Simulation summary

non-crystalline In2O3, one H2 molecule, at one cell's lowest site, centred 2.08 Å from the nearest atom of the undisturbed glass, closest contact H to O 1.89 Å, at rest
functional: r2SCAN+rVV10
remark: a learned potential made the glass; for the intact gas, which may also react with the glass
Bader charge of the molecule: -0.02 e
bond length in the molecule: 0.765 Å
largest displacement of an atom of the glass: 0.20 Å
strain energy of the glass: 0.10 eV

amorphous SiO2 with 4.1 OH per nm², band of the skeletal bend at CH bonded to two C and Hf (mixed with the skeletal bend at Hf bonded to five C and three O; bend of CH bonded to two C and Hf; 2 modes per cell) at the reacting site after the step O-H* + (O)2Hf(C5H5)(NMe2)* → (O)3Hf(C5H5)* + HNMe2 (earlier: HfCp(NMe2)3 binds at O-H and loses NMe2 as HNMe2, then the grafted group loses NMe2 as HNMe2 to another O-H), 1.5 nm² cell
functional: r2SCAN+rVV10
remark: such values missed their lab check in r2SCAN+rVV10; one small patch, and a learned potential made the glass; the product may have lower forms
harmonic wavenumber (intensity-weighted mean): 863 cm-1

3C-silicon carbide, nearest-neighbor Al_Si–Al_Si pair, 3C polytype, charge -1, spin 1/2, about C2v symmetry, nucleus: Si with 4 C at 1.83 to 1.89 Å, 1.83 Å from the atom with the most spin, mean of 2 alike
functional: r2SCAN on HSE06 geometries
remark: the isotropic part lacks core polarization
isotropic ²⁹Si hyperfine coupling a: 19.8 MHz
axial ²⁹Si hyperfine coupling b (A∥ = a + 2b): -0.19 MHz

hydroxylated m-ZrO2 (-111) with bridging OH at 4.5 per nm², recoil ejection of Zr from the surface, kick along the outward normal to the Zr atom, which has 6 Zr-O bonds to the surface and lies 2.05 Å below the highest atom, 1.33 nm² cell at 0 K, one trajectory after a recoil of 23.0 eV, the departing fragment being the kicked atoms with any ligands that hung on them, less any that have broken away
functional: r2SCAN molecular dynamics
remark: may be off, as the trajectory didn't conserve energy well
greatest force pulling the departing fragment back: 10.37 eV/Å
rise of the departing fragment at the greatest force: 2.16 Å

amorphous gallium zinc oxide (Ga:Zn = 5:1 in atomic ratio) with interstitial oxygen, mean over sites
functional: HSE06
remark: a learned potential made the glass; not checked against measurements, and a related check on crystals missed
transition level above valence band (0/-2): 1.72 eV

gaseous Zr(SiH3)(NMe2)3, name: tris(dimethylamido)(silyl)zirconium
functional: ωB97X-D3(BJ)
Hirshfeld charge on the Zr atom: 0.56 e
Hirshfeld charge on the silyl ligand: -0.26 e
Hirshfeld charge on each dimethylamido ligand: -0.10 e

InAl3P4 (space group No. 215), Si_i defect, an ordered alloy, with the pure elements as reservoirs
functional: HSE06
remark: a lower state may be missing; not checked against measurements
formation energy with Fermi level in mid gap: 3.83 eV
most stable charge with Fermi level in mid gap: 2 e
formation energy with Fermi level at valence band top (charge +2): 1.43 eV
formation energy with Fermi level at valence band top (charge -2): 8.60 eV

bare (111)-oriented iridium surface, ordered monolayer of the thiol C12H23F3S (R-SH → RS* + ½ H2, R = 12,12,12-trifluorododecyl), 3.93 molecules per nm², 1 per cell
functional: optB88-vdW on rev-vdW-DF2 geometries
remark: not checked against measurements; noisy by about 0.05 eV
work function of the uncoated surface: 5.76 eV

SiH3CH3* dissociation to SiH2CH3* and H* on the Ni/Si-terminated NiSi(111) surface at a preadsorbed CH2CHCH2 coverage of 1.7 nm⁻², 1.16 nm² cell
functional: RPBE//rev-vdW-DF2
reverse activation barrier from the separately adsorbed products: 1.34 eV
energy of the transition state relative to the gas-phase reactant: 0.44 eV
energy of the transition state less that on the clean surface, both relative to the gas: -0.04 eV

sphalerite-structure Al0.67Sc0.33N:(Ca,Hf) with 8.33 at.% Ca and 8.33 at.% Hf relative to all cations, stress-free, one quasi-random Al24Sc16Hf4Ca4N48 cell
functional: r²SCAN
remark: not checked against measurements
energy relative to the wurtzite phase: 136.1 meV per formula unit

the reaction cyclo[CH(O)CHCHCHCH]* + O* → cyclo[CCHCH(O)CHCH]* + OH* on Rh(100)
functional: RPBE//rev-vdW-DF2
remark: not checked against measurements
reaction energy (each species adsorbed separately): 0.42 eV

*Al(C2H5)3Cl → *Al(C2H5)3 + *Cl on NiAl(100) (Al-terminated)
functional: RPBE//rev-vdW-DF2
activation barrier from the adsorbed reactant: 0.55 eV

TeF2(OH)3⁻ (aq), distorted square pyramidal, singlet
functional: B3LYP-D4/C-PCM with no outer waters
O-H bond length of the most positive H: 0.974 Å
zero-point energy: 108.0 kJ/mol
coordination number of Te: 5

non-crystalline InGaZnO4 formed by cooling at 3 kelvin per picosecond, H atom (neighbours In at 1.77 Å (which has 3 O), Ga at 1.94 Å (4 O); nearest O at 2.30 and 2.65 Å) at an O vacancy with one H 2.5 Å away (charge 0; as H on metal; the missing O was bonded to 3 In; the metals nearest to the vacant site are In at 2.1 Å, In at 2.1 Å, In at 2.2 Å, Zn at 2.9 Å and Ga at 3.5 Å)
functional: r²SCAN
remark: not checked against measurements; a learned potential made the glass; it may ionize in a larger cell; this form is never the stable one in HSE06
isotropic ¹H hyperfine coupling: 111 MHz
principal ¹H hyperfine value (smallest in size): 109 MHz
principal ¹H hyperfine value (middle in size): 110 MHz
principal ¹H hyperfine value (largest in size): 114 MHz

otherwise H-terminated Si(001)-2×1, band of the symmetric Ge-H stretch of GeH3 bonded to Si (one mode per cell) at the reacting site after the step Ge2H6(g) → GeH3* + GeH3* (at the two atoms of one dimer (bare Si and bare Sn)), 2.4 nm² cell
functional: r2SCAN+rVV10
remark: the product may have lower forms
harmonic wavenumber: 2113 cm-1
anharmonic wavenumber (Morse estimate): 2035 cm-1
harmonic wavenumber with D in place of H: 1497 cm-1

amorphous In-Ga-Zn-O (In:Ga:Zn = 3:2:1), O atom (bonded to 2 In and 1 Ga; 3.57 Å from the defect) at an O vacancy holding one H (charge -1; as H on metal; the missing O was bonded to 2 In, 1 Ga and 1 Zn; nearest metals Ga at 1.6 Å, In at 2.1 Å, In at 2.2 Å, Zn at 2.9 Å and Zn at 3.0 Å)
functional: r²SCAN
remark: such values missed their lab check; a learned potential made the glass; it may ionize in a larger cell; metals trap two of the electrons, and in HSE06 such forms are almost never as stable as charge +1
quadrupole coupling C_Q of ¹⁷O: 5.58 MHz
field-gradient asymmetry η: 0.60

interstitial Au atom in amorphous hydrogenated silicon carbonitride, a-SiCN:H, containing 39 at.% H, charge +3, Fermi level at mid-gap, mean over cells' lowest sites
functional: r²SCAN
remark: not checked against measurements; the glass is a bond-switching model; charge or spin leaves the guest in some cells
solution energy (against bulk Au): 7.37 eV
solution energy (against a free Au atom): 3.94 eV

zirconium disilicide (space group No. 63), F bound to the Si vacancy, the lowest of the inequivalent Si sites, F next to 2 Zr and 3 Si, including the vacancy's formation, F taken from F2 gas, removed Si referred to the pure element
functional: r2SCAN+rVV10 on rescaled r2SCAN geometries
remark: not checked against measurements
solution energy (without zero-point energy): -1.99 eV
solution energy (with zero-point energy from r2SCAN): -1.97 eV

hexagonal lanthana (space group No. 164), nearest-neighbor N_O–V_La pair, charge +4, at a 4-fold site of O, C1 symmetry, local vibrational mode: the highest of 6
functional: r²SCAN
remark: its lab check passed, but had no case like this
harmonic wavenumber: 1453 cm-1
harmonic wavenumber (¹⁵N in place of ¹⁴N at the defect's N): 1419 cm-1

bare Ru(0001), band of the symmetric Ru-N stretch of N bonded to two C and two Ru (mixed with the motion of the slab's own bonds; one mode per cell) at the reacting site before the step NMe2* → MeN=CH2* + H* (earlier: NMe2 is adsorbed alone), 1.0 nm² cell
functional: PBEsol
remark: such values missed their lab check in r2SCAN+rVV10
harmonic wavenumber: 316 cm-1

diamond (carbon), Mg_C defect, net spin 3 μB at charge +1 and 2 μB at charge 0
functional: HISS
remark: this method missed its lab check
transition level above valence band (+1/0): 1.59 eV
transition level below conduction band (+1/0): 4.43 eV

OH-terminated AlN(0001) with H2O replacing OH on one in four of the top Al atoms, intact adsorbed ZrCl4, coverage 1.00 per nm²
functional: r2SCAN on r2SCAN+rVV10 geometries
remark: the slab has an unscreened polarization field; the surface is metastable, as it has a lower form; partly dissociated, with a bond stretched by over 18%; a bond of the surface opens
shift of the vacuum level by the adsorbate (relative to the adsorbate-free surface): 1.81 eV

short-circuited Pt(111)/wurtzite Al0.67Sc0.33N(0001)/Pt(111) capacitor, 8 cation planes thick, ordered alloy with zigzag chains of the rarer cation, fcc Pt strained to fit the film, abrupt single-domain model, with W in place of the metal of the electrode's first plane at its top interface, polarized toward the top interface
functional: r2SCAN+rVV10
remark: not checked against measurements
mean out-of-plane polar cation-anion offset in the bulk: 0.50 Å

one additional Ga atom in an amorphous SiO2 network carrying one OH group per six Si atoms, charge +1, mean over cells
functional: r²SCAN
remark: not checked against measurements; the glass is a bond-switching model; a lower path may be missing
barrier to migrate 10 Å from its lowest site: 1.08 eV